Computed values

According to r²SCAN+U+rVV10, CsCeCo2Cl8 (R-3) has a volume magnetization μ<sub>0M</sub> of 0.24 T.

According to r²SCAN, Ge4 Ni3 Pd1 Y2 (#115) has a real part of the relative permittivity at 633 nm of -4.1 and an Im(ε) at 633 nm of 13.

At the r²SCAN level, HfIr2Zn (Fm-3m) shows an unscreened plasma frequency of 2.45 eV, a Fermi-surface rms average of v<sub>F</sub> of 7.01 ×10⁵ m/s and a bulk resistivity × electron mean free path of 61.1 ×10⁻¹⁶ Ω m².

According to r²SCAN+rVV10, Ca1 La2 Se4 (#10) has a mean Bader effective charge Q<sub>B</sub> of Ca of 1.51 e, a mean Bader effective charge Q<sub>B</sub> of La of 1.84 e and a mean Bader effective charge Q<sub>B</sub> of Se of -1.30 e.

At the r²SCAN level, Co15 Ga2 Pr2 (#166) shows a ρλ along the worst axis of 19.1 ×10⁻¹⁶ Ω m² and a current spin polarisation P of 58 %.

At the r²SCAN level, Ni6SiTe2 (I4mm) shows a formation enthalpy of -0.25 eV/atom.

At the r²SCAN level, C1 Ga1 La1 Ru2 (#63) shows a bulk elastic modulus of 149 GPa.

At the r²SCAN level, Hf1 Nb1 Zr3 (#2) shows a volume of 22.0 Å^3/atom.

At the r²SCAN level, ordered Ba<sub>0.5</sub>Ca<sub>0.5</sub>Si (#38) shows an elastic shear modulus of 26.5 GPa, an elastic modulus (E) of 64.8 GPa, a Poisson coefficient of 0.22, a crystallographic density D<sub>x</sub> of 3.42 g/cm3, a bulk modulus (K) of 36.8 GPa and an elastic anisotropy index Aᵁ of 1.0.

According to HSE, Ag2 Ba2 Np1 S5 (#12) has a calculated smallest direct band-gap energy E<sub>g</sub>,dir of 2.06 eV.

At the r²SCAN level, In3 Tm5 (#193) shows an unscreened plasma frequency of 1.87 eV, a Fermi-surface rms average of v<sub>F</sub> of 1.76 ×10⁵ m/s, a bulk resistivity × electron mean free path of 28.8 ×10⁻¹⁶ Ω m², a smallest intraband plasma frequency of 1.82 eV, an ω<sub>p</sub>,max of 1.97 eV and a figure of merit ρλ along the optimal transport axis of 25.1 ×10⁻¹⁶ Ω m².

According to HSE, C2 Fe2 O7 (#15) has a calculated electronic band gap of 4.03 eV.

According to r²SCAN+rVV10, C<sub>26</sub>H<sub>18</sub>Mn<sub>4</sub>N<sub>20</sub>O<sub>10</sub> (#2) has an avg. Bader vol. (Mn) of 9.7 Å^3, an avg. Bader vol. (C) of 9.1 Å^3, an avg. Bader vol. (O) of 16.6 Å^3, an avg. Bader vol. (N) of 13.6 Å^3 and an avg. Bader vol. (H) of 4.4 Å^3.

According to r²SCAN, Sn9 Sr1 Y2 (#123) has an occupation n_4d per Y atom of 2.2, an Y 4d-band center vs. E<sub>F</sub> (occupied states) of -2.91 eV, an occupation n_5s per Sn atom of 1.6, a Sn 5s-band center vs. E<sub>F</sub> (occupied states) of -7.09 eV, an occupation n_5p per Sn atom of 2.6 and a Sn 5p-band center vs. E<sub>F</sub> (occupied states) of -3.07 eV.

According to r²SCAN, Au1 Mg1 Sr2 (#160) has an avg. Bader vol. (Sr) of 37.4 Å^3, an avg. Bader vol. (Mg) of 17.9 Å^3 and an avg. Bader vol. (Au) of 57.3 Å^3.

At the r²SCAN level, B2 Cu2 S3 Se1 (#5) shows an electron effective mass of 0.45 m_e.

At the r²SCAN level, Al1 Pd2 Sc3 (#123) shows a ρλ along the worst axis of 16.9 ×10⁻¹⁶ Ω m².

According to r²SCAN+rVV10, Ag1 Cd1 Cl5 Rb2 (#36) has a calculated smallest direct band-gap energy E<sub>g</sub>,dir of 2.68 eV.

At the r²SCAN level, Co1 Cr1 Mn2 (#225) shows an unscreened plasma frequency of 3.56 eV, a Fermi-surface rms average of v<sub>F</sub> of 4.16 ×10⁵ m/s, a bulk resistivity × electron mean free path of 17.4 ×10⁻¹⁶ Ω m² and a current spin polarisation P of 100 %.

At the r²SCAN + spin-orbit coupling level, Cd1 F6 Na2 Pd1 (#14) shows a valence-band spin splitting of 0.00 meV, a valence-band spin-splitting constant of 0.00 eV Å, a conduction band spin-splitting energy of 0.00 meV and a conduction-band spin-splitting coefficient α of 0.00 eV Å.

According to r²SCAN, La2 Rh12 Sb7 (#147) has a shortest Rh–Sb bond length of 2.57 Å and a shortest La–Sb bond length of 3.31 Å.

At the r²SCAN level, Mg6 Mn1 Se8 (#225) shows a stiffness matrix element C<sub>11</sub> of 112 GPa, a stiffness matrix element C<sub>12</sub> of 31.3 GPa and a stiffness matrix element C<sub>44</sub> of 37.4 GPa.

At the r²SCAN level, Au2 C1 N1 Ta4 (#164) shows a ρλ along the worst axis of 22.1 ×10⁻¹⁶ Ω m².

At the r²SCAN level, Pd3 Zn1 (#59) shows a CIELAB lightness of 82, a CIE a* of 0.00, a b* value of 5 and a chroma in the CIE L*a*b* colour space of 5.

According to r²SCAN+U, InAlW2O8 (P-3m1) has an elastic shear modulus of 28.2 GPa, an elastic modulus (E) of 70.1 GPa, a Poisson coefficient of 0.24, a crystallographic density D<sub>x</sub> of 5.40 g/cm3, a bulk modulus (K) of 33.2 GPa and an elastic anisotropy index Aᵁ of 1.8.

At the r²SCAN level, Hf1 P1 Ti2 (#63) shows a real part of the relative permittivity at 633 nm of 2.0 and an Im(ε) at 633 nm of 19.

At the r²SCAN level, Pd8InAl2 (C2/m) shows an electric field gradient V<sub>zz</sub> at In of -7.89 ×10²¹ V/m², an asymmetry parameter η of the In EFG tensor of 0.26, an unsigned quadrupole coupling constant (QCC) of In of 147 MHz, a maximum indium nuclear quadrupole resonance (NQR) frequency of 24.4 MHz, an electric field gradient V<sub>zz</sub> at Al of -1.00 ×10²¹ V/m² and an asymmetry parameter η of the Al EFG tensor of 0.96.

At the r²SCAN+rVV10 level, C<sub>32</sub>H<sub>32</sub>N<sub>2</sub>O<sub>2</sub> (#2) shows an unsigned quadrupole coupling constant (QCC) of N of 3.80 MHz and a maximum nitrogen nuclear quadrupole resonance (NQR) frequency of 2.95 MHz.

At the r²SCAN level, Ca5PtAg2 (Pbam) shows a Fermi-level density of states of 0.53 per eV per atom.

At the r²SCAN level, Pd1 Sn4 (#125) shows an unscreened plasma frequency of 5.32 eV, a Fermi-surface rms average of v<sub>F</sub> of 8.10 ×10⁵ m/s, a bulk resistivity × electron mean free path of 15.1 ×10⁻¹⁶ Ω m², a smallest intraband plasma frequency of 5.30 eV, an ω<sub>p</sub>,max of 5.38 eV and a figure of merit ρλ along the optimal transport axis of 14.2 ×10⁻¹⁶ Ω m².

According to r²SCAN+rVV10, Au1 Cs1 Te1 (#51) has an n-type DOS effective mass of 0.46 m_e, a conduction band effective density of states N<sub>c</sub> at 300 K of 7.9e+18 cm⁻³, an energy distance from the lowest conduction band to the next of 0.56 eV, a m<sub>h</sub> of 0.76 m_e, a hole density-of-states effective mass of 0.73 m_e and an effective DOS N<sub>v</sub> (T = 300 K) of 1.5e+19 cm⁻³.

At the r²SCAN+rVV10 level, C<sub>6</sub>H<sub>16</sub>I<sub>4</sub>N<sub>2</sub>Pb (#14) shows an occupation n_6p per Pb atom of 1.6, a centre of gravity of the occupied Pb 6p states with respect to the top of the valence band of -3.21 eV, an occupation n_2p per C atom of 3.0, a centre of gravity of the occupied C 2p states with respect to the top of the valence band of -4.98 eV, an occupation n_5p per I atom of 5.5 and a centre of gravity of the occupied I 5p states with respect to the top of the valence band of -1.22 eV.